InIr2Ta2 (P4/mbm, no. 127) by DFT (r2SCAN) -> ρλ along the worst axis 20.2 ×10⁻¹⁶ Ω m²